Computed values

ZnSCl2 in R3
functional: hybrid DFT (HSE06)
calculated minimum direct band gap: 3.80 eV

Ca1 Lu5 O18 Sc5 Si1 in Pc
functional: r2SCAN0
D<sub>calc</sub>: 6.45 g/cm^3

CdScTeS in I4/mmm
functional: DFT (r2SCAN)
magnetic moment per atom: 0.00 μB per atom

Al1 B4 Sc1 Ta2 in P6<sub>3</sub>/mmc
functional: DFT (r2SCAN)
bulk modulus B<sub>0</sub>: 215 GPa